First-principles data

r2SCAN meta-GGA predicts that tetragonal Pd-Be-Zn compound Pd₂Be₉Zn (P4̄m2) has a density of 5.34 g/cm³, an energy above competing phases of 3 meV/atom, a cohesive energy of 3.97 eV/atom and a states at Fermi level of 0.16 per eV per atom.
r²SCAN+rVV10 gives monoclinic Ag (C2/m) a density of 9.77 g/cm³, an energy above competing phases of 80 meV/atom, a cohesive energy of 3.09 eV/atom and a states at Fermi level of 0.25 per eV per atom. In the lab, Ag (Fm-3m) shows a cohesive energy of 284.9 kJ/mol (enthalpy of atomisation). In the lab, Ag (cubic, Fm-3m) shows a density of 10.49 g/cm³.
r2SCAN meta-GGA gives La12UIr5O36 (P-1) a density of 7.03 g/cm³, an energy above competing phases of 31 meV/atom and a cohesive energy of 6.17 eV/atom.
r2SCAN meta-GGA gives orthorhombic CsLuF₄ (cesium lutetium fluoride) (Pmma) a density of 5.79 g/cm³ and a cohesive energy of 5.35 eV/atom.
r2SCAN meta-GGA predicts that monoclinic CoMnMoN₃ (cobalt manganese molybdenum nitride) (Cm) has a density of 7.47 g/cm³, an energy above competing phases of 36 meV/atom, a cohesive energy of 5.06 eV/atom and a states at Fermi level of 0.11 per eV per atom.
r²SCAN+U predicts that monoclinic Ga1 Mg3 O48 P16 V4 (P2) has a density of 3.02 g/cm³.
r²SCAN+rVV10 gives monoclinic Pt-Ag compound PtAg₂ (C2/m) a density of 14.02 g/cm³, an energy above competing phases of 54 meV/atom, a cohesive energy of 4.16 eV/atom and a states at Fermi level of 0.27 per eV per atom.
r²SCAN+rVV10 gives monoclinic Cs12 F1 H11 S6 Se4 Te1 (Pm) a density of 3.92 g/cm³, an energy above competing phases of 25 meV/atom and a cohesive energy of 2.95 eV/atom.
r2SCAN meta-GGA gives monoclinic AgAuO₂ (silver gold oxide) (P2₁/c) a density of 9.68 g/cm³, an energy above competing phases of -44 meV/atom and a cohesive energy of 3.18 eV/atom.
r²SCAN+rVV10 gives orthorhombic Cs₂Zn₃Se₄ (cesium zinc selenide) (Ibam) a density of 5.12 g/cm³, an energy above competing phases of -42 meV/atom and a cohesive energy of 3.04 eV/atom.
r²SCAN+U gives Al3VO6 (R3) a density of 4.23 g/cm³ and an energy above competing phases of 31 meV/atom.
r²SCAN+rVV10 gives tetragonal Zr-Ti-Bi compound ZrTiBi (I4/mmm) a density of 8.86 g/cm³, a cohesive energy of 4.87 eV/atom and a states at Fermi level of 0.463 per eV per atom.